tetragonal Ba₂PdPt₄Ge₃ [P4̄m2]; r²SCAN; ρλ figure of merit along the worst transport axis 40.7 ×10⁻¹⁶ Ω m²
tetragonal VRhPtZn [P4mm]; r²SCAN; ρλ figure of merit along the worst transport axis 25.6 ×10⁻¹⁶ Ω m²
orthorhombic CaIrB [Cmce]; r²SCAN; ρλ figure of merit along the worst transport axis 94.0 ×10⁻¹⁶ Ω m²
Sc2Zn7 [Cmcm]; r²SCAN; ρλ figure of merit along the worst transport axis 27.2 ×10⁻¹⁶ Ω m²
Ba6Pt2S [R-3]; r²SCAN; ρλ figure of merit along the worst transport axis 42.0 ×10⁻¹⁶ Ω m²
orthorhombic Ru₅PtAl₆ [Immm]; r²SCAN; ρλ figure of merit along the worst transport axis 11.6 ×10⁻¹⁶ Ω m²
tetragonal ZnInGa₂ [P4/mmm]; r²SCAN; ρλ figure of merit along the worst transport axis 8.42 ×10⁻¹⁶ Ω m²
Mg3In4 [Cmmm]; r²SCAN; ρλ figure of merit along the worst transport axis 13.5 ×10⁻¹⁶ Ω m²
monoclinic Li₂CrUSe₄ [P2/m]; r²SCAN; ρλ figure of merit along the worst transport axis 266 ×10⁻¹⁶ Ω m²; transport spin polarisation 100 %
tetragonal LaPtAs [I4₁md]; r²SCAN; ρλ figure of merit along the worst transport axis 82.1 ×10⁻¹⁶ Ω m²
tetragonal Sc₄PdZn₃ [P4/mmm]; r²SCAN; ρλ figure of merit along the worst transport axis 14.6 ×10⁻¹⁶ Ω m²
WFe14Al [P4/mmm]; r²SCAN; ρλ figure of merit along the worst transport axis 18.6 ×10⁻¹⁶ Ω m²; transport spin polarisation 27 %
rhombohedral Y₄AuZn₂Al [R3̄m]; r²SCAN; ρλ figure of merit along the worst transport axis 20.7 ×10⁻¹⁶ Ω m²
tetragonal BaCuAg [I4̄m2]; r²SCAN; ρλ figure of merit along the worst transport axis 29.4 ×10⁻¹⁶ Ω m²
rhombohedral La₃Ni₂Zn₇ [R3̄m]; r²SCAN; ρλ figure of merit along the worst transport axis 25.7 ×10⁻¹⁶ Ω m²
orthorhombic Sr₃Pd₃Ga₈ [Immm]; r²SCAN; ρλ figure of merit along the worst transport axis 32.3 ×10⁻¹⁶ Ω m²
La2Pd2Se [R-3m]; r²SCAN+rVV10; ρλ figure of merit along the worst transport axis 225 ×10⁻¹⁶ Ω m²
tetragonal BaIn₃Bi [I4mm]; r²SCAN+rVV10; ρλ figure of merit along the worst transport axis 32.0 ×10⁻¹⁶ Ω m²
hexagonal Cs₂Mo₃As₃ [P6̄m2]; r²SCAN+rVV10; ρλ figure of merit along the worst transport axis 205 ×10⁻¹⁶ Ω m²
tetragonal La₂Cu₄GaAl₃ [P4̄m2]; r²SCAN; ρλ figure of merit along the worst transport axis 15.9 ×10⁻¹⁶ Ω m²
orthorhombic Nb₃VMo₈ [Immm]; r²SCAN; ρλ figure of merit along the worst transport axis 9.77 ×10⁻¹⁶ Ω m²
Y2Ru3Pt [R-3m]; r²SCAN; ρλ figure of merit along the worst transport axis 67.0 ×10⁻¹⁶ Ω m²
SrAuGa3 [Cmcm]; r²SCAN; ρλ figure of merit along the worst transport axis 18.2 ×10⁻¹⁶ Ω m²
orthorhombic Ca₅P₉ [Fdd2]; r²SCAN; ρλ figure of merit along the worst transport axis 113 ×10⁻¹⁶ Ω m²
tetragonal SrLaGe₄ [I4̄m2]; r²SCAN; ρλ figure of merit along the worst transport axis 29.3 ×10⁻¹⁶ Ω m²
trigonal IrPdPt [P3m1]; r²SCAN; ρλ figure of merit along the worst transport axis 5.27 ×10⁻¹⁶ Ω m²
monoclinic MnPt₃Ga [C2/c]; r²SCAN; ρλ figure of merit along the worst transport axis 21.6 ×10⁻¹⁶ Ω m²
hexagonal Mg₂NiIn [P6₃/mmc]; r²SCAN; ρλ figure of merit along the worst transport axis 22.2 ×10⁻¹⁶ Ω m²
Ta2Rh5Ge [Pbam]; r²SCAN; ρλ figure of merit along the worst transport axis 19.6 ×10⁻¹⁶ Ω m²
tetragonal Y₂Ag₂Au [I4/mmm]; r²SCAN; ρλ figure of merit along the worst transport axis 17.3 ×10⁻¹⁶ Ω m²
tetragonal BaScMgPt₂ [I4̄m2]; r²SCAN; ρλ figure of merit along the worst transport axis 27.2 ×10⁻¹⁶ Ω m²
orthorhombic LaCoAl₄ [Cmcm]; r²SCAN; ρλ figure of merit along the worst transport axis 45.0 ×10⁻¹⁶ Ω m²